a-InGaZnO4, O atom (of a hydroxyl; neighbours Ga at 1.87 Å (which has 4 O), In at 2.21 Å (6 O); H at 0.991 Å; 0.99 Å from the defect) at interstitial H (charge +1; as a hydroxyl; nearest metals Ga at 2.4 Å, Ga at 2.5 Å, In at 2.5 Å, In at 2.6 Å and Zn at 3.3 Å) by LAK ΔSCF on r²SCAN geometries (remark: a learned potential made the glass; without the cell's charged background, about 0.2 eV higher per unit of positive charge) => O 1s core-level shift (CLS) from the mean O binding energy in the pristine film 1.59 eV
α-cristobalite SiO2(101) terminated by 4.9 non-geminal single silanol groups per nm², reaction O-AlMeCl* + H2O + H2O → O-AlCl(OH)* + CH4 + H2O (co-reactant's ligand exchange; following O-H* + AlMe2Cl → O-AlMeCl* + CH4; the grafted Al is bonded to one O and one OH of the surface), periodic surface cell, 1.63 nm² by ωB97M-V//r²SCAN+rVV10 with a CCSD(T) cluster correction (remark: not checked against measurements) => coadsorption energy of the two molecules prior to reaction (negative when bound) -1.58 eV, reaction energy from separated reactants to separated products -0.67 eV, reaction energy from separated reactants to adsorbed products, before desorption -2.36 eV, total desorption energy of the two gaseous products 1.69 eV